Simulation summary

- Mn5CuBi3 intermetallic in P6_3/mcm: PBE net spin moment 1.9 μB per atom
- Hf2CN4 in P-3m1, +3% biaxial strain in the (0001) plane: HSE06 CBM effective mass 0.90 mₑ
- Pt5SSe4Te5 in P3m1: TM DOS near E_F (about ±0.4 eV) 0.370 states/eV per atom
- CClN in I4mm, under an applied pressure of 2 GPa: DD-PBE0 optical absorption threshold at 10 per micron 9.979 eV, 589 nm reflectivity 5.041 %, real refractive index (589 nm) 1.579, absorption index k at 589 nm 0.000, real refractive index (193 nm) 1.718, absorption index k at 193 nm 0.000
- ScNiGa in P-62m, +3% uniaxial strain along [1-100]: r²SCAN V/N 16 Å³/atom
- Rh2CoNiAl4 intermetallic in R-3m: PET-OMat-S (machine-learned potential) (remark: doubtful: the cell is unstable against strain in DFT) shear modulus (VRH average) 38.50 GPa, VRH Young's modulus 107.6 GPa, C11 283.9 GPa, C12 137.5 GPa, C13 102.7 GPa, C33 320.0 GPa
- PtS in Fm-3m: PET-OMat-S (machine-learned potential) energy relative to the P42/mmc phase 502.6 meV/atom
- Pd4NiCoSn2 in Pmmm: SevenNet-0 (machine-learned potential) B_0 158 GPa
- Mg6S4SeTe in Cm: r²SCAN+rVV10 (remark: doubtful: it includes the strain energy of another functional's geometry) formation energy from the elements -1.5 eV/atom
- GeS3 in P2_1/m, same cell size and shape as GeSe3: r²SCAN+rVV10 (remark: doubtful) calculated minimum direct band gap 0.537 eV
- BeMnO2 in I-42d: r²SCAN+SOC (remark: not the ground state) net spin moment 1.2 μB per atom
- Ga6Al2Se5S3 in P3m1, under an applied pressure of 3 GPa: HSE06+D3 volume change -8.599 %
- U2Rh2Ga intermetallic in P4/mbm: LDA (remark: doubtful) formation energy from the elements -0.3 eV/atom
- Fe2PtPd2Ni2 intermetallic in C2/m: PBEsol net spin moment 1.2 μB per atom
- MgYAu2 in P4/mmm: r²SCAN B_0 87 GPa
- CaIn2As2 (calcium indium arsenide) in P6_3/mmc: r²SCAN B_0 53 GPa
- Y2Pb intermetallic in P4/nmm, same cell size and shape as Y2Sb: PET-MAD-S 1.6 (machine-learned potential) shear modulus (VRH average) 35.23 GPa, VRH Young's modulus 89.67 GPa, C11 97.96 GPa, C12 53.28 GPa, C13 34.39 GPa, C33 156.1 GPa
- Zr5Mn3 intermetallic in P4/mmm: LDA formation energy from the elements 0.0 eV/atom
- La4SbP2Se in P2/m: r²SCAN B_0 69 GPa
- SrCu2O3 (strontium copper oxide) in Pmmn: HSE06 DOS near E_F (about ±0.4 eV) 0.202 states/eV per atom
- CrSi (chromium monosilicide) in P2_1/c, uniaxially strained by -2% along [100]: rSCAN DOS near E_F (about ±0.2 eV) 0.593 states/eV per atom
- Ta4NbC4 (tantalum niobium carbide) in I4/m: r²SCAN V/N 12 Å³/atom
- KLiNb2O6 (potassium lithium niobium oxide) in Amm2: PBEsol (remark: without LO-TO splitting) highest Γ-point phonon frequency 844 1/cm
- NiZn2O4 (nickel zinc oxide) in Imma, -0.75% (010) biaxial strain: PBEsol elastic strain energy 1.347 meV/atom, average in-plane stress (σ_xx + σ_yy)/2 (tensile > 0) -2.167 GPa
- Ca3N2 (calcium nitride) in P6_3/mmc: HSE06 formation energy from the elements -0.7 eV/atom; vs observed: Ca3N2 (Ia-3): formation enthalpy = -434 kJ/mol
- Sr2Cu2ZrSe5 in C2/m, +3% uniaxial strain along [010], other dimensions held: r²SCAN elastic strain energy 7.267 meV/atom, uniaxial stress (tension positive) 3.313 GPa
- Zr6InBi intermetallic in Pm-3: PBEsol (remark: without LO-TO splitting) highest Γ-point phonon frequency 235 1/cm
- TiS2 (titanium(IV) sulfide), atomically thin sheet: HSE06 electron affinity χ 5.5 eV
- ZrV2N (zirconium vanadium nitride) in Cmmm: PET-OMAD-S (machine-learned potential) formation energy from the elements -0.9 eV/atom
- La2Rh4CoBi3 in P-4m2: HISS V/N 22 Å³/atom
- Pb2RuBiO6 (lead ruthenium bismuth oxide) in Fm-3m: PBEsol net spin moment 0.3 μB per atom
- BaSrRh2O6 (barium strontium rhodium oxide) in P3m1: PBEsol calculated energy gap 0.0 eV